First-principles data

[PET-OMAD-S+D3(BJ) (machine-learned potential)] hexagonal YH3O3(0001), 7.0 Å thick layer: specific surface energy = 0.9 J m-2
[r2SCAN meta-GGA] RuIrO4 in Cmmm, neutral Ir vacancy, 24-atom cell: average nearest-neighbor outward relaxation at the defect site = 0.173 angstrom, largest displacement of a host atom = 0.217 angstrom
[HSE06 hybrid DFT] Pd3Se2(0001) in #155, 5.2 Å thick layer (remark: doubtful: it includes the strain energy of another functional's geometry): specific surface energy = 1.0 J m-2
[GGA-PBEsol] Al3AsSb2 in P63mc, (10-10) surface, 3.7 Å film: specific surface energy = 0.5 J m-2
[GGA-PBEsol] In2Ga2N3As in #160, neutral nitrogen vacancy (next to 1 Ga and 3 In), 32-atom cell, chemical potentials of the pure elements: E_form = 1.8 eV
[MACE-MPA-0+D3(BJ) (machine-learned potential)] ZnGa2Se4 in Fd-3m: Hill shear modulus = 26.49 GPa, Young's modulus (Voigt–Reuss–Hill average) = 71.33 GPa, C11 = 93.37 GPa, C12 = 69.20 GPa, C44 = 44.48 GPa, Voigt-Reuss-Hill Poisson ratio ν_VRH = 0.346
[GGA-PBEsol] Ca2ZnNAs in P21/m: enthalpy of formation = -0.9 eV atom⁻¹
[optB86b-vdW] YAlO3, (010) film, about 11 Å thick (on the ordered crystal's own axes), with Se for the outermost O: electron affinity = 4.6 eV
[GGA-PBEsol] TaV4Si in #65: volume = 14 Å³ per atom
[v2-sregTM] Ti2NbAl3(10-10) in #164, 7.8 Å thick layer: electronic density of states near the Fermi level (within about 0.2 eV) = 0.870 states/eV per atom
[GGA-PBEsol] Tl4Cr2F2I3Cl3 in #5: max. Γ phonon freq. (computed cell) = 400.9 cm-1, maximum site-projected spin moment = 3.235 μB, mixing enthalpy with respect to Immm Tl2CrFCl3 and Immm Tl2CrFI3 = 4.748 meV per atom
[GGA-PBEsol] BaAs2Te2Se6(110) in #2, 13.0 Å thick layer: E_vac − E_VBM = 4.8 eV
[HSE06 hybrid DFT] Tl3SeI in #194, neutral copper at an interstitial site, 30-atom simulation cell: calculated largest eigenvalue gap in the neighborhood of the Fermi level = 1.347 eV, calculated energy of the lowest unoccupied state relative to the highest occupied state = 0.000 eV
[HSE06 hybrid DFT] ordered Sn0.0625Si0.4375Ge0.5 in #25: calculated largest eigenvalue gap in the neighborhood of the Fermi level = 0.867 eV, calculated energy of the lowest unoccupied state relative to the highest occupied state = 0.867 eV
[r2SCAN meta-GGA] Hf5MnRh4 in #123: lattice constant a = 3.214 angstrom, lattice constant c = 16.31 angstrom, density ρ = 13.39 g/cm^3, average distance from each atom to its closest neighbor = 2.777 angstrom, closest atom–atom distance = 2.731 angstrom
[r2SCAN meta-GGA] Pt2Ga2Al(0001) in #164, 10.3 Å thick layer: electronic density of states near the Fermi level (within about 0.2 eV) = 0.187 states/eV per atom